First-principles data

NiSi(010) (clean surface, Pnma indexing, b = shortest axis), surface Ni atom (bonded to 5 Si, and to I and Ti of the adsorbate; level with the adsorbate-free surface's top heavy atom) beside intact adsorbed TiI4, coverage 0.89 per nm² by PBEsol ΔSCF on r2SCAN+rVV10 geometries (remark: its lab check passed, but had no case like this; the thin slab distorts; the surface is metastable, as it has a lower form; partly dissociated, with a bond stretched by over 18%; its calibration, in a metal, may not carry over; at best metastable, as a reacted form is lower) → Ni 2p3/2 core-level binding energy (CLBE, Fermi-level reference, aligned to one measured peak) 852.72 eV
adsorbate-free Ni(111), surface Ni atom (bonded to 9 Ni, and to O of the adsorbate; level with the adsorbate-free surface's top heavy atom; one of 3 alike) beside reacted MoO2Cl2 (split into ClMoO2 (on Ni) and Cl (on Ni)), coverage 1.20 per nm² by RPBE ΔSCF on r2SCAN+rVV10 geometries (remark: its lab check passed, but had no case like this; its calibration, in a metal, may not carry over; other products may be lower; about the mean of a spin-split line) → Ni 2p3/2 core-level binding energy (CLBE, Fermi-level reference, aligned to one measured peak) 851.91 eV